TaTe4I [P-1], point defect P_Te (site 3 of 4), x_P = 6.25%
functional: MS-PBEl
calculated HOMO-LUMO gap: 0.000 eV

SnGeS2Se2 [P21/m], sheet, 4L
functional: rVV10
remark: doubtful: the cell may not be fully relaxed
electron affinity: 5.7 eV

CaRuRhC2 (100) [I-4m2], 7.4 Å thick film
functional: HSE06
calculated band gap: 0.0 eV

Al4ZrSiO10 [Amm2]
functional: PBEsol
formation enthalpy: -3.0 eV per atom

LaCoN3 (100) [P-1], 4.0 Å thick film
functional: BLYP
remark: doubtful: it includes the strain energy of another functional's geometry
surface formation energy: 0.5 J m-2

Mg2Ag3Cd3 [P-6m2], point defect Au_Cd, substitution level 1/9
functional: PBEsol
ΔE_sub: -0.7 eV

Zr2IrP [P21/m], (001) surface, 7.1 Å film
functional: PBEsol
surface formation energy: 1.9 J m-2

MgZnO2 [P-421m], neutral Mg-on-Zn antisite (site 1 of 2), 32-atom cell, from the pure elements
functional: HSE06
E_f: -2.3 eV

Hf2Co6B (111) [Fm-3m], 4.3 Å thick film
functional: r2SCAN
surface formation energy: 2.5 J m-2

SrRh2As2 [P21/c], Y substituting for Sr, 1 in 8
functional: PBEsol
ΔE_sub: 0.1 eV

LaFAt2 [R3m], sheet, 3 layers
functional: HSE06+D3
remark: doubtful: the result may have an error that comes from the set-up or the analysis
ionization energy: 6.3 eV

SrThBr6, point defect I_Br (next to 2 Th) in a sheet, substitution level 1/24
functional: PET-OMat-S (machine-learned potential)
ΔE_sub: 0.7 eV